harmonic transition-state theory on optB88-vdW//rev-vdW-DF2 predicts that W(C2H4)F5* → WF5* + C2H4* on W(110) (remark: the same calculation in rev-vdW-DF2 missed its lab check on barriers; a bond is so stretched that an adsorbate may be little more than its pieces; the saddle is mainly another motion than the bond's breaking) has a log10 of the forward rate constant in s⁻¹ at 200 °C of 10.8, a log10 of the forward rate constant in s⁻¹ at 300 °C of 11.1 and a log10 of the forward rate constant in s⁻¹ at 400 °C of 11.3.

harmonic transition-state theory on optB88-vdW//rev-vdW-DF2 gives the H-elimination step cyclo[CH(O)CHCHCHCH]* → cyclo[CCHCH(O)CHCH]* + H* on an Ir(211) slab (remark: the same calculation in rev-vdW-DF2 missed its lab check on barriers) a log10 of the forward rate constant in s⁻¹ at 200 °C of 3.5, a log10 of the forward rate constant in s⁻¹ at 300 °C of 5.2, a log10 of the forward rate constant in s⁻¹ at 400 °C of 6.4 and a log10 of the backward rate constant in site⁻¹ s⁻¹ at 300 °C and unit coverages of 8.0.

r2SCAN+rVV10 predicts that a shorted MIM capacitor with a wurtzite Al0.67Sc0.33N(0001) dielectric and Pt(111) electrodes (16 cation planes thick, ordered alloy with zigzag chains of the rarer cation, fcc Pt strained to fit the film, abrupt single-domain model, at the interface that the polarization points away from) (remark: not checked against measurements) has an out-of-plane separation Δz between the film's outermost cations and the electrode's terminating plane of 2.57 Å, an intralayer buckling of the electrode's 1st layer of 0.40 Å, a net Bader charge on the half of the electrode adjacent to the interface of 0.63 e/nm², an average Bader charge of the film's outermost N atoms of -1.82 e and a maximum height of the film's N atoms above its outermost cation plane of 0.50 Å.

r²SCAN gives N trapped at a vacancy in Cu (Fm-3m) (N next to 5 Cu) (remark: rough, from a coarse k-mesh) a trace of the relaxation volume tensor of 3.9 Å^3.

r2SCAN + Boltzmann transport with a constant mean free path gives Ca2Pd2Ga (C2/c) (r2SCAN structure, axes b < c < a) (remark: not checked against measurements) an orbital MR (B ⊥ I, Bλ = 100 T nm, three-axis average) of 2.6 %, an orbital MR (B ⊥ I, Bλ = 1000 T nm, three-axis average) of 51 %, a longitudinal orbital magnetoresistance Δρ/ρ at Bℓ = 100 T nm, averaged over three axes of 1.3 % and a longitudinal orbital magnetoresistance Δρ/ρ at Bℓ = 1000 T nm, averaged over three axes of 25 %.

HSE06 on r2SCAN geometries gives a Zn atom (neighbours O at 1.92, 1.93, 2.01 and 2.07 Å; nearest metal Ga at 3.07 Å; 2.28 Å from the defect) at interstitial H (charge +1; as a hydroxyl; nearest metals Zn at 2.3 Å, Ga at 2.4 Å, Zn at 2.7 Å, In at 2.8 Å and Ga at 2.9 Å) in amorphous mixed oxide of indium, gallium and zinc in the atomic proportions 3:1:2 (remark: such values missed their lab check; a learned potential made the glass) a C_Q(⁶⁷Zn) of -27.3 MHz and a quadrupolar asymmetry parameter η_Q of 0.52.

rev-vdW-DF2 gives OSiO* → SiO* + O* on Ru(0001) (remark: this method missed its lab check) an activation energy from the adsorbed reactant of 0.72 eV.

BEEF-vdW on rescaled rev-vdW-DF2 geometries predicts that inward diffusion of N at the Rh(111) surface (the most weakly bound atom of an adsorbed layer of 5.3 N atoms/nm² (3 per cell), with the others left on the surface, from its most stable site up to 2.15 Å deep to that 2.15 to 4.3 Å deep) (remark: not checked against measurements) has an overall activation energy (no ZPE) of 1.92 eV.

r²SCAN predicts that brittle cleavage parallel to the (0001) crystallographic plane of trigonal SiO2 (P3121) (alpha-quartz lattice, cleavage through a 0.54 Å gap between atomic planes, exposing oxygen on both faces) has a cleavage stress σ at an opening of 1.05 Å (unrelaxed) of 38.0 GPa, a cleavage stress σ at an opening of 1.4 Å (unrelaxed) of 22.9 GPa, a cleavage stress σ at an opening of 1.9 Å (unrelaxed) of 9.11 GPa, a cleavage stress σ at an opening of 2.6 Å (unrelaxed) of 2.47 GPa and a cleavage stress σ at an opening of 3.6 Å (unrelaxed) of 0.49 GPa.

r²SCAN predicts that Cu_i in a-C:H with 36 at.% H (in the 0 charge state, mean over the most stable site of each cell) (remark: not checked against measurements; the glass is a bond-switching model; the glass settled further in some cells) has a dissolution energy relative to bulk Cu of 1.70 eV and a solution energy relative to a free Cu atom of -2.20 eV.

PBEsol + Kubo-Greenwood gives chlorine atoms randomly occupying carbon lattice sites in cubic TaC (Fm-3m) (6% of C sites, equivalent to 2.9 per 100 total lattice sites, no thermal vibrations, isotropic average) (remark: not checked against measurements) a residual resistivity ρ_0 of 43.0 micro-ohm cm and a ρ_res/c (c = defect concentration) of 15 μΩ cm per % of sites.

scalar-relativistic ωB97M-V predicts that an isolated Os⁰–Pb⁰ atom pair (lowest electronic state found, unrestricted calculation) (remark: unlike r2SCAN's) has a N_α − N_β at R = 0.5 Å of 0.00.

LAK on r2SCAN geometries gives an In atom (bonded to 5 O at 2.08 to 2.22 Å) in amorphous In2O3 (defect-free, quenched sample 1) (remark: such values missed their lab check, which had only other elements; a learned potential made the glass) an indium-115 quadrupolar coupling C_Q of 238 MHz.

LAK + defect scattering theory predicts that the Nb_Al defect in cubic NiAl (Pm-3m) (remark: not checked against measurements) has a Δρ_0/c in the dilute limit of 10.4 μΩ cm per at.%.

r2SCAN with HSE06 band edges predicts that the Co_B defect in c-BN (remark: such peaks were too low in GaN; this method missed its lab check on levels) has an emission peak energy for radiative electron capture in charge state 0 of 2.67 eV.

r2SCAN+rVV10 predicts that Sr-substituted wurtzite ZnO (25% cation-site substitution) (no applied stress, one SQS realization with cell contents Zn36Sr12O48) has an effective coordination number around Zn of 4.0, a mean interatomic distance from Zn to its bonded neighbors of 1.984 Å, an effective coordination number around Sr of 4.2, a mean interatomic distance from Sr to its bonded neighbors of 2.384 Å, an effective coordination number around O of 3.4 and a mean interatomic distance from O to its bonded neighbors of 2.009 Å.